First-principles data

compound	system	method	remark	BE(O 1s) relative to E_vac of the surface prior to adsorption (single-line experimental calibration) [eV]	XPS chemical shift of O 1s from the substrate component [eV]
hydroxyl-terminated α-Al₂O₃(0001) at a bridging OH coverage of 15.3 nm⁻²	surface O atom (bonded to H and 2 Al, and to Zr of the adsorbate; donating 2 H bonds to O; level with the adsorbate-free surface's top heavy atom; one of 3 alike) beside intact adsorbed Zr(OMe)4, adsorbed at a surface density of 0.73 × 10¹⁴ per cm²	HSE06 ΔSCF on r2SCAN+rVV10 geometries	its lab check passed, but had no case like this	535.72	1.56